Calculated properties

O5TeZr in C2/c, no. 15 by r2SCAN meta-GGA → Fröhlich polaron constant α of conduction electrons 1.82, polaronic binding energy of a conduction electron 141 meV, polaron-renormalized electron effective mass 0.76 m0, Fröhlich coupling constant α for holes 3.52, stabilisation energy of the hole polaron 281 meV, hole polaron effective mass 4.7 m0
CuAu-ordered GaAlAs2 in P-4m2 by r2SCAN meta-GGA → pressure coefficient dω/dp of the highest optical phonon 5.4 cm-1/GPa, mode Grüneisen parameter γ(ω_max) 1.06, minimum mode Grüneisen parameter γ_min (ω ≥ 50 cm-1) -1.1, elastic bulk modulus 74 GPa
MgInGaSe4 in I-4, electrons by HSE06 + SOC → peak τ-scaled power factor σS²/τ at 300 K 1.8 ×10¹⁰ W/(m K² s), peak τ-scaled power factor σS²/τ at 600 K 5.0 ×10¹⁰ W/(m K² s), peak τ-scaled power factor σS²/τ at 900 K 8.8 ×10¹⁰ W/(m K² s)
ClF5GeO2 in C222_1, no. 20 by r2SCAN meta-GGA → index of refraction for a-polarized light 1.642, refractive index for polarisation parallel to the b-axis 1.476, refractive index for polarisation parallel to the c-axis 1.590
Li2PtH6 in Fm-3m by r2SCAN meta-GGA → Li phonon band center 220 1/cm, Pt phonon band center 104 1/cm, H phonon band center 1138 1/cm
AgScTe2 in R3m, no. 160 by r2SCAN+rVV10 and r2SCAN → maximum longitudinal piezoelectric stress coefficient 0.30 C/m2, maximum longitudinal piezoelectric strain coefficient 12.5 pC/N, maximum shear piezoelectric coefficient d 23.5 pC/N, hydrostatic charge coefficient dh (absolute value) 2.4 pC/N, maximum longitudinal piezoelectric voltage coefficient 73.3 mV m/N, largest squared electromechanical coupling coefficient for thickness vibration 0.8 %
BiIrMnO6 in P4_2nm, no. 102, at 300 K by r2SCAN+U (remark: metallic, and in good metals electrons carry most of the heat; the lattice part leaves out scattering by electrons, so may be too high) → lattice heat conductivity 3.5 W m⁻¹ K⁻¹, isotopically pure lattice thermal conductivity 3.5 W m⁻¹ K⁻¹, κL at 100 nm grain size 2.8 W m⁻¹ K⁻¹, lattice contribution to the thermal diffusivity 1.3 mm²/s, volumetric heat capacity at constant volume 2.77 MJ/(m³ K), heat-capacity-weighted mean anharmonic linewidth relative to frequency (%) 2.4
lead bromoiodide in Pnma, no. 62 by r2SCAN+rVV10 → hull distance 0.0 meV/atom, energy of cohesion 2.91 eV per atom, density ρ 6.81 g/cc, formation enthalpy with spin-orbit coupling -0.802 eV per atom
Cl2Hg3O2 in P2_1/c, no. 14 by HSE06 + SOC → intrinsic electron or hole concentration at 900 K 3.5e+16 cm⁻³
Cu2CdSiTeS3 in Cm, holes by HSE06 + SOC → Seebeck coefficient at 600 K and a carrier concentration of 1e+18 cm⁻³ 682 μV/K, Seebeck coefficient at 600 K and a carrier concentration of 1e+19 cm⁻³ 484 μV/K, Seebeck coefficient at 600 K and a carrier concentration of 1e+20 cm⁻³ 289 μV/K, Seebeck coefficient at 600 K and a carrier concentration of 1e+21 cm⁻³ 116 μV/K
C-type VP3O9 in Cc by r2SCAN+U → spontaneous polarization 0.0 μC/cm2, barrier height for polarisation switching, upper bound 2.3 meV/atom
Al2Hf6Pt in P-62m, no. 189 by PBEsol + SOC → Drude plasma frequency in the a direction 1.9 eV, c-axis plasma frequency 5.8 eV